Simulation summary

orthorhombic Pbcn HfO2, lattice-matched to the polar phase's (001) plane under +1% biaxial strain, in its own preferred orientation by energy
functional: DFT-r2SCAN
remark: not checked against measurements
energy relative to the polar Pca21 film: 60.9 meV per formula unit

Mg-doped m-HfO2 (P21/c), 3.12 cat% Mg, with 1.56% compensating O vacancies, epitaxial constraint: polar phase (111), biaxial strain -2%, orientation of lowest energy for this phase, 1 SQS, Hf31MgO63
functional: r2SCAN+rVV10
remark: not checked against measurements; the monoclinic phase is strongly distorted
energy relative to the polar Pca21 film: 12.7 meV per formula unit